- AlInGe<sub>2</sub>O<sub>7</sub> (space group Imma): r2SCAN (remark: doubtful: the cell and its end members may not have kept one structure) In<sub>2</sub>Ge<sub>2</sub>O<sub>7</sub>–Al<sub>2</sub>Ge<sub>2</sub>O<sub>7</sub> mixing energy (Fd-3m endmembers as reference) -5.825 meV per atom
- Al3InGe4O14 (space group R-3m): MACE-MPA-0 (machine-learned potential) (remark: doubtful: the cell and its end members may not have kept one structure) In<sub>2</sub>Ge<sub>2</sub>O<sub>7</sub>–Al<sub>2</sub>Ge<sub>2</sub>O<sub>7</sub> mixing energy (Fd-3m endmembers as reference) 4.850 meV per atom